gaseous SO2 (name: sulfur dioxide) was studied in ωB97M-V//ωB97X-D3(BJ), where its sulfur 3p content of the orbital containing the added electron in the relaxed negative ion equals 52 %, its oxygen 2p content of the orbital containing the added electron in the relaxed negative ion equals 44 %, its fraction of the relaxed anion's excess-electron orbital outside the occupied free-atom shells equals 4 % and its root-mean-square orbital radius r_rms of the excess electron (relaxed anion) equals 1.6 Å.